Simulation summary

Formula  Case  Functional  Remark  Result
a free-standing (100) film of 6 cation layers cut from monoclinic (P21/c) Hf0.5Zr0.5O2  Hf and Zr in alternate planes, at -3% biaxial strain, bare  r2SCAN+rVV10  not checked against measurements  mean bond length of O bound to 2 cations (at the surface) 1.98 Å; mean Bader charge of O bound to 2 cations (at the surface) -1.23 e; mean bond length of O bound to 4 cations (at the surface) 2.20 Å; mean Bader charge of O bound to 4 cations (at the surface) -1.37 e
isolated slab with 8 metal-atom layers built from bulk ferroelectric Pca21 HfO₂ in the (101) orientation  polar c axis, 1 O adsorbed as peroxide per 36 Å² cell on each surface  r2SCAN+rVV10  not checked against measurements; it may have no barrier to the lower form; only metastable  mean bond length of O bound to 2 cations (at the polarization's positive face) 1.96 Å; mean Bader charge of O bound to 2 cations (at the polarization's positive face) -1.21 e; mean bond length of O bound to 3 cations (at the polarization's positive face) 2.10 Å; mean Bader charge of O bound to 3 cations (at the polarization's positive face) -1.30 e; mean bond length of peroxide O bound to 1 cation (at the polarization's positive face) 2.01 Å; mean Bader charge of peroxide O bound to 1 cation (at the polarization's positive face) -0.59 e
a free-standing (011) film of 8 cation layers cut from polar orthorhombic (Pca21) ZrO2  polar axis c, with 1 × (O²⁻ added on the positive face and O²⁻ taken off on the negative face) per 38 Å² cell  r2SCAN+rVV10  not checked against measurements; it may have no barrier to the lower form; only metastable  mean bond length of O bound to 2 cations (at the polarization's negative face) 2.06 Å; mean Bader charge of O bound to 2 cations (at the polarization's negative face) -1.33 e; mean bond length of O bound to 3 cations (at the polarization's negative face) 2.13 Å; mean Bader charge of O bound to 3 cations (at the polarization's negative face) -1.32 e